Calculated properties

RPBE//rev-vdW-DF2 predicts that dissociation of adsorbed Al(N(CH₃)₂)2(EtCp) into Al(N(CH₃)₂)(EtCp) and N(CH₃)₂, both adsorbed, on Al-terminated Ni₂Al₃(10-11) (remark: this method puts whole depositions too far uphill; an adsorbate's ring lies on the surface, and has nearly left its metal) has a ΔrE for separately adsorbed species of -0.55 eV.
r²SCAN+rVV10//rev-vdW-DF2 predicts that the reaction SiCl2CH2CHCH2* → CH2CHCH2* + SiCl2* on Co/Si-terminated CoSi2(110) (remark: the same calculation in rev-vdW-DF2 missed its lab check) has an ETS − EIS, with the adsorbed reactant as initial state of 1.13 eV.
DFT-HSE06 predicts that silicon-site boron next to silicon-site boron (B_Si–B_Si) in zircon-type HfSiO₄ (charge -1, spin 1/2, about C1 symmetry, nucleus: Si with 4 O at 1.62 to 1.63 Å, 3.21 Å from the atom with the most spin) (remark: this charge is never the stable one; the isotropic part lacks core polarization) has a Si-29 contact hyperfine constant of 0.85 MHz and a b(²⁹Si) (A∥ = a + 2b) of -0.36 MHz.
DFT-r2SCAN gives carbon-site sulfur next to silicon-site vanadium in 4H-SiC (4H polytype, charge +1, C3v symmetry, atom: the defect's S, with 3 Si and 1 V as neighbours) a largest principal self-force constant with all other atoms frozen of 19.5 eV/Å², a self-force constant along the middle principal axis with the rest of the lattice frozen of 19.4 eV/Å² and a lowest eigenvalue of the single-atom Hessian (all other atoms frozen) of 18.2 eV/Å².
harmonic transition-state theory on RPBE//rev-vdW-DF2 predicts that the reaction Ni(EtCp)2* → Ni(cyclo[C(CHCH3)CHCHCHCH])(EtCp)* + H* on Ni/Si-terminated NiSi(010) (axes b < a < c) (remark: may include a sideways shift of the top layer, which this method favours) has a log10(k1/s⁻¹), forward step, T = 200 °C of 5.1, a log10(k1/s⁻¹), forward step, T = 300 °C of 6.4, a log10(k1/s⁻¹), forward step, T = 400 °C of 7.4 and a common logarithm of the reaction probability per molecule striking the surface from the gas at 300 °C of -8.3.
dielectric-dependent range-separated hybrid r²SCAN predicts that a single F atom adsorbed on a free-standing 2H-MoS₂ monolayer at +2% biaxial strain (remark: such values missed their lab check) has a (+/0) charge transition level above the VBM of 0.98 eV, a (+/0) charge transition level below the CBM of 1.25 eV, a (+1/0) charge transition level relative to the vacuum level of -5.52 eV, a (0/−) charge transition level above the VBM of 1.54 eV, a (0/−) charge transition level below the CBM of 0.69 eV and a (0/-1) charge transition level relative to the vacuum level of -4.96 eV.
PBEsol ΔSCF on HSE06 geometries gives an Al atom (bonded to 4 O at 1.69 to 1.82 Å; 2.8 Å from the defect's centre; 4.0 Å into the amorphous Al2O3 from the interface) at an O vacancy with added N (charge +4; spin moment 1 μB; 1.5 Å into the amorphous Al2O3 from the interface) in a stack of amorphous Al2O3 on amorphous InGaZnO4 (remark: atoms' shifts narrowly missed their lab check; one small model of the interface; includes a wider rearrangement of the stack; an unsure alignment; atoms move off their sites; the frozen core made Al's shifts 12% off in test molecules) an initial-state part of ΔEB(Al 2p) w.r.t. the mean EB of interior sites in amorphous Al₂O₃ with the defect absent of 0.55 eV and a final-state contribution to the Al 2p core-level shift relative to the mean line inside defect-free amorphous Al₂O₃ of 0.01 eV.
DFT-HSE06 predicts that silicon-site aluminum next to a hydrogen interstitial (Al_Si–Hᵢ) in zircon (ZrSiO₄) (lowest-energy configuration for each charge state) (remark: not checked against measurements) has a lowest eigenvalue of the elastic dipole tensor in charge state 0 (positive for lattice expansion) of 3.7 eV, a P2 (q = 0), elastic dipole tensor eigenvalue with P1 ≤ P2 ≤ P3 (positive for expansion) of 9.2 eV and a highest principal component of the elastic dipole tensor, P_max (charge state 0, positive for expansion of the host) of 12.8 eV.
HISS + transition-state theory with r²SCAN prefactors predicts that interstitial H in amorphous In-Y oxide (In:Y = 5:1) (mean over sites) (remark: a learned potential made the glass; not checked against measurements; in r2SCAN it would probably ionise first at some sites) has a base-10 logarithm of the transition-state-theory rate (per second) of the lowest-barrier H hop between metal neighbors, q = -1, 100 °C of 1.4, a base-10 logarithm of the transition-state-theory rate (per second) of the lowest-barrier H hop between metal neighbors, q = -1, 250 °C of 4.7 and a base-10 logarithm of the transition-state-theory rate (per second) of the lowest-barrier H hop between metal neighbors, q = -1, 400 °C of 6.6.
PBEsol on HSE06 geometries predicts that Ga on Al's site next to interstitial Cu in alpha-Al2O3 (space group R-3c) (charge +2, spin 1/2, about C1 symmetry) has a summed spin population Σρ(Al) of 0.00 electrons, a summed spin population Σρ(Cu) of 0.57 electrons, a summed spin population Σρ(Ga) of 0.00 electrons and a summed spin population Σρ(O) of 0.43 electrons.
B2GP-PLYP-D3(BJ)//ωB97X-D3(BJ) predicts that the gas-phase dissociative ionization e⁻ + GeH3(NMe2) → GeH3 + NMe2⁺ (rearranged) + 2 e⁻ (remark: not checked against measurements) has a thermochemical threshold Eth(0 K) of 8.80 eV.
RPBE-D3//r²SCAN+rVV10 gives WCl₆ on Si(100)-(2×1) where every dimer carries one OH on one atom and one H on the other, the OH always on the same side of the row (0.85 intact molecules per nm²) (remark: not checked against measurements; its spin isn't that in which it was relaxed; the gap nearly closes, so it's sensitive to the cell and method; the surface is metastable, as it has a lower form; at best metastable, as a reacted form is lower in r2SCAN+rVV10) an adsorption energy (negative if bound) of -0.75 eV.